At the DD-PBE0 on HSE06 geometries level, Mg on Zr's site next to a vacancy of O in monoclinic ZrO2 [P21/c] (charge -1, spin 1/2, on the O site with 3 Zr at a mean 2.09 Å, about C1 symmetry, nucleus: Zr with 6 O at 2.05 to 2.26 Å, 3.43 Å from the atom with the most spin) (remark: hardly checked against measurements for such a metal; much of the isotropic part may be the PAW potential's error; the isotropic part is numerically unsure by about 3 MHz; the orbital term is left out, and may be large; the isotropic part lacks core polarization) shows an isotropic ⁹¹Zr HFCC of -50.5 MHz.
At the r2SCAN on HSE06 geometries level, the vacancy–W complex (V_O–W_Hf) in ordered Hf0.5Zr0.5O2 [#7] (polar orthorhombic phase, Hf and Zr in alternate (001) planes, charge +1, spin 1/2, on the O site with 2 Hf and 2 Zr at a mean 2.19 Å, about C1 symmetry, nucleus: Zr with 6 O at 2.03 to 2.34 Å, 3.35 Å from the atom with the most spin) (remark: hardly checked against measurements for such a metal; the isotropic part is numerically unsure by about 3 MHz; the isotropic part lacks core polarization; in a test radical the isotropic part was over 25% off the all-electron value) shows an isotropic ⁹¹Zr HFCC of 6.67 MHz.